First-principles data

A neutral Cu interstitial in Sc3Cu2Ga9 [Immm] (42-atom cell) was studied in HISS, where its D(E) averaged from about 0.4 eV below to about 0.4 eV above EF equals 0.247 states/eV per atom.